Calculated properties

When In₃Mo₈O₈ (P6₃/m, no. 176) is calculated with r²SCAN, the D_calc is 7.68 g/cm³, the E_coh is 5.23 eV per atom and the D(E_F) is 0.245 per eV per atom. We ran r2SCAN+rVV10 on BaBe₂(BO₃)F₃ (P6₃, no. 173) and found that its calculated VBM–CBM gap is 7.01 eV. We ran r2SCAN+rVV10 on PtSi₂As₄ (P3̄, no. 147) and found that its ΔE_f is -0.25 eV per atom. We ran r²SCAN on Fe₂Co (P3̄m1, no. 164) and found that its D_calc is 8.27 g/cm³, its E_hull (compound itself excluded from the hull) is 6 meV atom⁻¹, its E_coh is 4.84 eV per atom and its D(E_F) is 0.39 per eV per atom. When PdGaS₃ (P2/c, no. 13) is calculated with r2SCAN+rVV10, the cell volume per atom is 20.6 Å3/atom. We ran r²SCAN on RbK₅Si₆B₁₈ (Cm, no. 8) and found that its magnetization M is 0.00 μB/atom. When MnOsB₂ (P6̄m2, no. 187) is calculated with r²SCAN, the largest local moment is 3.78 Bohr magnetons, the saturation magnetisation μ_0M_s is 0.00 T, the modulus of the electron spin polarization P(E_F) is 0.00 % and the ferromagnetic stabilization energy relative to the lowest competing magnetic order is -22 meV per magnetic atom. When RaOs₂O₆ (P2₁2₁2₁, no. 19) is calculated with HSE, the calculated smallest direct gap is 1.90 eV. When Ni9Ge (P4/m) is calculated with GGA-PBEsol, the shear modulus μ is 89 GPa and the modulus of elasticity in tension is 235 GPa. We ran r²SCAN on Ta₈Mn₇In₅ (P4/mmm, no. 123) and found that its cell volume per atom is 17.0 Å3/atom. When AlTiTaN₄ (Imma, no. 74) is calculated with r²SCAN, the D_calc is 6.73 g/cm³, the E_coh is 6.45 eV per atom and the D(E_F) is 0.045 per eV per atom. When Mn₉FeZnAl₄B₁₀ (Amm2, no. 38) (double counting: fixed, bands: r2scan, kelvin: 600) is calculated with r2SCAN+DMFT at 600 K with a fixed double counting, the magnetic-ion PDOS normalized to the total DOS at the poorer DMFT gap edge (0 when the gap is absent or determined by a wide band) is 0.00 %. We ran r2SCAN+D4 on Ge2Sb2Po5 (P-3m1) and found that its D_calc is 8.27 g/cm³, its E_hull (compound itself excluded from the hull) is 54 meV atom⁻¹ and its D(E_F) is 0.00 per eV per atom. When CuMgAuO₂ (Amm2, no. 38) is calculated with r²SCAN, the cell volume per atom is 11.7 Å3/atom. When In₂AlTe₃ (C2/m, no. 12) is calculated with r2SCAN+rVV10, the D_calc is 5.15 g/cm³, the E_hull (compound itself excluded from the hull) is 27 meV atom⁻¹ and the E_coh is 3.18 eV per atom. When NiMoO₃ (C2, no. 5) is calculated with r2SCAN+U, the D_calc is 6.20 g/cm³ and the E_hull (compound itself excluded from the hull) is 103 meV atom⁻¹.